Computed values

Q: What does HSE06 give for N1 O4 Y1 (#39)?
A: The theoretical band gap is 4.65 eV.